{"compound": "Si(100)-(2×1) slab with one H per dimer atom, after 3.4 HCl molecules per nm² are adsorbed", "system": "reaction HCl(g) → HCl(surface, split or whole), in-plane supercell area: 1.18 nm2", "method": "HSE06//r²SCAN+rVV10", "remark": "r2SCAN+rVV10 missed its lab check on metals; a rebuilt layer, which a real surface needn't reach", "mean reaction energy (from zero up to this coverage) [eV]": -0.70, "mean reaction energy (from 2.5 per nm² up to this coverage) [eV]": -0.58}
{"compound": "initially unpassivated aluminum (111) surface with nitrogen adsorbed to an areal density of 3.6 atoms/nm²", "system": "reaction 1/2 N2(g) → N(surface), in-plane supercell area: 0.83 nm2", "method": "RPBE//r²SCAN+rVV10", "remark": "r2SCAN+rVV10 missed its lab check; a rebuilt layer, which a real surface needn't reach", "mean reaction energy (from zero up to this coverage) [eV]": -1.04, "mean reaction energy (from 1.2 per nm² up to this coverage) [eV]": -1.27}
{"compound": "rearranged form of bare C54-TiSi2(001), after adsorbing 11.5 H per nm²", "system": "reaction H(g) → H(surface), in-plane supercell area: 1.57 nm2", "method": "r²SCAN+rVV10", "remark": "not checked against measurements; a rebuilt layer, which a real surface needn't reach", "mean reaction energy (from zero up to this coverage) [eV]": -2.52}
{"compound": "AlN(10-10), with one OH on each top Al and one H on each top N, after replacing 4.3 OH per nm² by Cl", "system": "reaction OH(surface) + 1/2 Cl2(g) → Cl(surface) + 1/2 O2(g) + 1/2 H2(g), in-plane supercell area: 0.93 nm2", "method": "rev-vdW-DF2//r²SCAN+rVV10", "remark": "not checked against measurements; the starting surface has a lower form", "mean reaction energy (from zero up to this coverage) [eV]": 1.47}
{"compound": "hydroxyl-terminated m-HfO2 (-111), 2.3 terminal plus 2.3 bridging OH per nm², at a HCl coverage of 1.5 per nm²", "system": "reaction HCl(g) → HCl(surface, split or whole), in-plane supercell area: 1.31 nm2", "method": "r²SCAN+rVV10", "remark": "not checked against measurements", "mean reaction energy (from zero up to this coverage) [eV]": -1.90, "mean reaction energy (from 0.8 per nm² up to this coverage) [eV]": -1.87}
{"compound": "initially bare TiN(100), after adsorbing 11.2 F per nm²", "system": "reaction F(g) → F(surface), 0.71 nm² cell", "method": "RPBE//r²SCAN+rVV10", "remark": "not checked against measurements; the slab may be too thin", "mean reaction energy (from zero up to this coverage) [eV]": -4.72}
{"compound": "Ir(111), with a quarter layer of O in fcc hollows (2×2), after adsorbing 15.7 Cl per nm²", "system": "reaction Cl(g) → Cl(surface), in-plane supercell area: 1.02 nm2", "method": "r²SCAN+rVV10", "remark": "this method missed its lab check; a rebuilt layer, which a real surface needn't reach", "mean reaction energy (from zero up to this coverage) [eV]": -2.27}
{"compound": "fluorinated wurtzite ZnO(0001), with 5.6 bridging F per nm², after replacing 5.5 O per nm² by 2 F each", "system": "reaction O(surface) + 2 HF(g) → 2 F(surface) + H2O(g), 1.08 nm² cell", "method": "r²SCAN+rVV10", "remark": "not checked against measurements; the polar slab has an unscreened field", "mean reaction energy (from zero up to this coverage) [eV]": -1.79, "mean reaction energy (from 3.7 per nm² up to this coverage) [eV]": -1.79}
{"compound": "initially bare Cu(110), after adsorbing 16.7 S per nm²", "system": "reaction H2S(g) → S(surface) + H2(g), 0.72 nm² cell", "method": "r²SCAN+rVV10", "remark": "this method missed its lab check; a rebuilt layer, which a real surface needn't reach", "mean reaction energy (from zero up to this coverage) [eV]": -0.92}
{"compound": "initially bare β-Si3N4(10-10), after replacing 0.8 N per nm² by 3 F each", "system": "reaction N(surface) + 3 HF(g) → 3 F(surface) + NH3(g), 1.32 nm² cell", "method": "r²SCAN+rVV10", "remark": "not checked against measurements; a rebuilt layer, which a real surface needn't reach", "mean reaction energy (from zero up to this coverage) [eV]": -8.84}
{"compound": "initially bare anatase TiO2(101), after replacing 7.8 O per nm² by S", "system": "reaction O(surface) + H2S(g) → S(surface) + H2O(g), in-plane supercell area: 1.16 nm2", "method": "rev-vdW-DF2//r²SCAN+rVV10", "remark": "not checked against measurements", "mean reaction energy (from zero up to this coverage) [eV]": 0.48, "mean reaction energy (from 5.2 per nm² up to this coverage) [eV]": 0.99}
{"compound": "α-quartz SiO2(0001) after exchange of 7.0 O/nm² for Cl at a Cl:O ratio of 2:1, starting from the bare siloxane termination", "system": "reaction O(surface) + Cl2(g) → 2 Cl(surface) + 1/2 O2(g), in-plane supercell area: 1.44 nm2", "method": "RPBE//r²SCAN+rVV10", "remark": "not checked against measurements; a rebuilt layer, which a real surface needn't reach", "mean reaction energy (from zero up to this coverage) [eV]": 0.83}
{"compound": "rearranged form of amorphous InGaZnO4 with OH, after replacing 6.9 OH per nm² by Cl", "system": "reaction OH(surface) + HCl(g) → Cl(surface) + H2O(g), 1.16 nm² cell", "method": "HSE06//r²SCAN+rVV10", "remark": "not checked against measurements; a rebuilt layer, which a real surface needn't reach; one patch of a glass that a learned potential made", "mean reaction energy (from zero up to this coverage) [eV]": -0.36, "mean reaction energy (from 5.2 per nm² up to this coverage) [eV]": 0.10}
{"compound": "monolayer MoS2, after adsorbing 8.6 H per nm²", "system": "reaction 1/2 H2(g) → H(surface), 1.40 nm² cell", "method": "r²SCAN+rVV10", "remark": "not checked against measurements; a rebuilt layer, which a real surface needn't reach", "mean reaction energy (from zero up to this coverage) [eV]": 0.90, "mean reaction energy (from 5.7 per nm² up to this coverage) [eV]": 0.03}
{"compound": "initially bare MgO(100) surface at HBr coverage of 5.7 nm⁻²", "system": "reaction HBr(g) → HBr(surface, split or whole), in-plane supercell area: 1.41 nm2", "method": "rev-vdW-DF2//r²SCAN+rVV10", "remark": "not checked against measurements; a rebuilt layer, which a real surface needn't reach", "mean reaction energy (from zero up to this coverage) [eV]": -1.17, "mean reaction energy (from 2.8 per nm² up to this coverage) [eV]": -1.11}
{"compound": "fluorinated alpha-Al2O3(0001) with 15.3 bridging F/nm², following adsorption of 2.9 HF/nm²", "system": "reaction HF(g) → HF(surface, split or whole), in-plane supercell area: 1.37 nm2", "method": "HSE06//r²SCAN+rVV10", "remark": "not checked against measurements; a rebuilt layer, which a real surface needn't reach", "mean reaction energy (from zero up to this coverage) [eV]": -0.46, "mean reaction energy (from 1.5 per nm² up to this coverage) [eV]": -0.53}